ThRhH5 (space group P-6m2) by r2SCAN -> density 9.39 g/cm³, cohesive energy 3.57 eV/atom, states at Fermi level 0.20 per eV per atom
orthorhombic LiSrGe2 (space group Pnma, orthorhombic) by r2SCAN+rVV10 -> density 4.38 g/cm³, energy above competing phases 10 meV/atom, cohesive energy 3.53 eV/atom, states at Fermi level 0.38 per eV per atom
cubic potassium hexahydridosilicate (space group Fm-3m, cubic) by r2SCAN -> density 1.60 g/cm³, energy above competing phases -84 meV/atom, cohesive energy 2.52 eV/atom
tetragonal Cs2HgO2 (space group I4/mmm, tetragonal) by r2SCAN+rVV10 -> density 6.04 g/cm³, energy above competing phases -221 meV/atom, cohesive energy 2.80 eV/atom
rhombohedral ZrSn(BO3)2 (space group R-3, rhombohedral) by r2SCAN+rVV10 -> density 4.53 g/cm³, energy above competing phases 100 meV/atom, cohesive energy 6.57 eV/atom
Li2ZrN2 (space group P-3m1) by r2SCAN -> density 4.36 g/cm³, energy above competing phases -110 meV/atom
cubic MgPdSi (space group F-43m, cubic) by r2SCAN -> density 5.05 g/cm³, energy above competing phases 160 meV/atom, cohesive energy 3.90 eV/atom, states at Fermi level 0.43 per eV per atom
Sr-hardystonite (distrontium zinc disilicate) by r2SCAN -> density 4.10 g/cm³, energy above competing phases -22 meV/atom, cohesive energy 5.88 eV/atom